## tetragonal rutile VO$_{2}$, applied [110]–[001] shear of +2.25%
PBEsol+SOC results
density of states within about 0.2 eV of the Fermi level: 0.513 states/eV per atom
largest spin moment on one atom: 1.038 μB
largest orbital moment on one atom, in size: 0.025 μB

## Ti6AlSn (Pmm2)
vdW-DF-C09 results
density of states within about 0.2 eV of the Fermi level: 0.960 states/eV per atom

## NiPtSi$_{2}$ (Pmc2$_{1}$), lattice parameters set to IrPtSi$_{2}$ values
HISS results
density of states within about 0.2 eV of the Fermi level: 0.191 states/eV per atom

## PdS$_{2}$ (Pnnm), (100) biaxial strain, ε = +3.6%
revTPSS results
density of states within about 0.2 eV of the Fermi level: 0.573 states/eV per atom

## ScIrCoGe (F$\bar{4}$3m), 10 GPa
r2SCAN results
density of states within about 0.2 eV of the Fermi level: 0.276 states/eV per atom
mean Fermi velocity: 5.319 10⁵ m/s
spin polarisation near the Fermi level: 86.28 %
largest spin moment on one atom: 1.233 μB

## Y3TiN (Pm-3m)
r2SCAN results
remark: doubtful: two programs disagree under PBEsol
density of states within about 0.2 eV of the Fermi level: 0.562 states/eV per atom
largest spin moment on one atom: 1.569 μB

## Sc$_{4}$PTe$_{4}$ (I4/m)
rSCAN results
density of states within about 0.2 eV of the Fermi level: 0.453 states/eV per atom

## CoIn$_{2}$Si$_{2}$ (C2/m)
LDA results
density of states within about 0.2 eV of the Fermi level: 0.505 states/eV per atom

## ZrTiCu (P4/nmm)
LDA (VWN) results
density of states within about 0.2 eV of the Fermi level: 0.707 states/eV per atom

## Cs2LiVI6 (P-3m1), +2% uniaxial strain along [0001]
r2SCAN results
density of states within about 0.2 eV of the Fermi level: 0.544 states/eV per atom
spin polarisation near the Fermi level: 99.95 %
largest spin moment on one atom: 2.053 μB
energy relative to the unstrained cell: 1.157 meV/atom
uniaxial stress, positive in tension: 0.442 GPa

## LaAu$_{4}$Sn$_{3}$ (P4/mmm)
r²SCAN+D3(BJ)-ATM+SOC results
density of states within about 0.2 eV of the Fermi level: 0.400 states/eV per atom

## Zr$_{4}$MoN$_{5}$ (R$\bar{3}$m)
BEEF-vdW results
density of states within about 0.2 eV of the Fermi level: 0.481 states/eV per atom

## Ti2MnFePt2Al2 (P-4m2)
PBEsol results
density of states within about 0.2 eV of the Fermi level: 0.270 states/eV per atom
spin polarisation near the Fermi level: 56.48 %
largest spin moment on one atom: 1.220 μB
magnetocrystalline anisotropy (positive for an easy axis): -0.053 meV/atom
magnetocrystalline anisotropy per volume (positive for an easy axis): -0.627 MJ/m³
orbital moment of the most magnetic element: -0.012 μB

## Hf$_{2}$NbGa$_{2}$ (P4/mbm)
r2SCAN results
density of states within about 0.2 eV of the Fermi level: 0.793 states/eV per atom
shear modulus (Hill average): 90.63 GPa
Young's modulus (Hill average): 224.7 GPa
elastic constant C11: 265.0 GPa
elastic constant C12: 86.05 GPa
elastic constant C13: 98.96 GPa

## BaCa$_{2}$Hg$_{4}$ (Immm)
AM05 results
density of states within about 0.2 eV of the Fermi level: 0.674 states/eV per atom

## Mo$_{2}$AlN (P6$_{3}$/mmc)
r2SCAN results
density of states within about 0.2 eV of the Fermi level: 0.694 states/eV per atom

## Y2PbSi (Amm2), on the lattice of Y2SiGe
WC results
density of states within about 0.2 eV of the Fermi level: 0.451 states/eV per atom
mean Fermi velocity: 4.874 10⁵ m/s

## V2Nb3MoC4 (P3m1)
r2SCAN results
density of states within about 0.2 eV of the Fermi level: 0.714 states/eV per atom
largest spin moment on one atom: 0.004 μB

## Ta3Nb2C5 (Immm), +1.5% biaxial strain in the (010) plane
PBEsol results
density of states within about 0.2 eV of the Fermi level: 0.344 states/eV per atom
energy relative to the unstrained cell: 12.69 meV/atom
mean in-plane stress, positive in tension: 11.77 GPa

## PdAuP2 (P-3m1), at 2 GPa
r2SCAN results
density of states within about 0.2 eV of the Fermi level: 0.426 states/eV per atom
mean Fermi velocity: 6.361 10⁵ m/s
elastic constant C11: 168.1 GPa
elastic constant C12: 132.5 GPa
elastic constant C13: 107.5 GPa
elastic constant C33: 259.0 GPa

## Ta$_{4}$Mn (I4/m)
PBEsol results
density of states within about 0.2 eV of the Fermi level: 0.844 states/eV per atom

## Hf3SSeTe4 (P3m1, No. 156), 6 GPa
LDA results
density of states within about 0.2 eV of the Fermi level: 0.289 states/eV per atom

## HgPbZn$_{2}$Te$_{4}$ (C2/m)
LDA results
density of states within about 0.2 eV of the Fermi level: 0.342 states/eV per atom

## W2CoAl3 (R-3m)
LDA (VWN) results
density of states within about 0.2 eV of the Fermi level: 0.306 states/eV per atom

## CrRu2 (C2/m), -2.4% biaxial strain in the (001) plane
r2SCAN results
density of states within about 0.2 eV of the Fermi level: 0.972 states/eV per atom
energy relative to the unstrained cell: 28.97 meV/atom
mean in-plane stress, positive in tension: -15.43 GPa

## MnFe$_{5}$PtCo (Amm2)
r2SCAN results
density of states within about 0.2 eV of the Fermi level: 0.396 states/eV per atom
spin polarisation near the Fermi level: -32.65 %
largest spin moment on one atom: 3.262 μB

## La$_{2}$Fe$_{2}$O$_{3}$S$_{2}$ (I4/mmm), [110] axis strained uniaxially by -1.2%
r2SCAN results
remark: doubtful: the average over energy may be far from the value at the Fermi level itself, and can even change the other way
density of states within about 0.2 eV of the Fermi level: 0.255 states/eV per atom

## La$_{4}$IrRh$_{3}$Au$_{2}$ (Cm), +2.25% [100] uniaxial strain, lateral dimensions fixed
HSE06 results
density of states within about 0.2 eV of the Fermi level: 0.416 states/eV per atom
energy relative to the unstrained cell: 4.226 meV/atom
uniaxial stress, positive in tension: 2.482 GPa

## Zr$_{2}$C (P$\bar{3}$m1)
r2SCAN results
density of states within about 0.2 eV of the Fermi level: 0.608 states/eV per atom
mean Fermi velocity: 3.267 10⁵ m/s

## TaNbVN$_{3}$ (P3m1)
WC results
density of states within about 0.2 eV of the Fermi level: 0.131 states/eV per atom

## TiOBr (Pmmn)
r²SCAN+rVV10+SOC results
density of states within about 0.2 eV of the Fermi level: 0.542 states/eV per atom

## CoIr$_{3}$ (I4/mmm), lattice parameters set to CoPt$_{3}$ values
LDA results
density of states within about 0.2 eV of the Fermi level: 1.275 states/eV per atom
mean Fermi velocity: 4.045 10⁵ m/s
spin polarisation near the Fermi level: 1.10 %
largest spin moment on one atom: 1.075 μB
magnetocrystalline anisotropy (positive for an easy axis): -0.556 meV/atom
magnetocrystalline anisotropy per volume (positive for an easy axis): -6.480 MJ/m³